Calculated properties

At the r²SCAN+rVV10 level, Fr4 Sn1 Te4 (P-421c) shows a formation energy of -0.95 eV atom⁻¹. At the r²SCAN+rVV10 level, Be1 Li1 Na1 S2 (P3m1) shows a formation energy of -1.27 eV atom⁻¹. At the r²SCAN level, Sr-åkermanite (Sr2MgSi2O7) shows a formation energy of -3.25 eV atom⁻¹. Measurements on Sr2MgSi2O7 (P-421m) find a formation enthalpy of -921.74 kcal/mol (298 K). At the r²SCAN level, Cu1 Si3 (R-3m) shows a formation energy of 0.16 eV atom⁻¹. At the r²SCAN level, Al1 Fe1 Mo2 Na2 O10 (P-6m2) shows a formation energy of -2.21 eV atom⁻¹. At the r²SCAN level, Al2 Tc1 (I4/mmm) shows a formation energy of -0.45 eV atom⁻¹. According to r²SCAN, Ag3ZnO2 (Pmm2) has a formation energy of -0.58 eV atom⁻¹. At the r²SCAN level, Ge3 N4 (I-42m) shows a formation energy of -0.03 eV atom⁻¹. When Ge3 N4 (phase not stated) is measured, the formation enthalpy is -61.9 kJ/mol, or -0.0917 eV/atom (298 K). At the r²SCAN level, Ba2 O6 Ru1 Y1 (Fm-3m) shows a formation energy of -2.75 eV atom⁻¹. At the r²SCAN+rVV10 level, Pt2In2Te5 (C2/m) shows a formation energy of -0.42 eV atom⁻¹. At the r²SCAN+rVV10 level, Cu1 Ga1 S4 Zn2 (P2221) (no spin) shows a formation energy of -0.84 eV atom⁻¹. At the r²SCAN level, N5 Sc1 W2 (P-3) shows a formation energy of -0.85 eV atom⁻¹. According to r²SCAN+U, Ag1 Cu3 Mn1 O6 Te1 (C2) has a formation energy of -0.98 eV atom⁻¹. According to r²SCAN+U, Cs1 Ni1 O2 (Fd-3m) has a formation energy of -1.14 eV atom⁻¹. According to r²SCAN, O5 Rh1 Ti1 Y1 (Cmc21) has a formation energy of -2.64 eV atom⁻¹. At the r²SCAN level, Ti6MnGe (P-6m2) shows a formation energy of -0.21 eV atom⁻¹.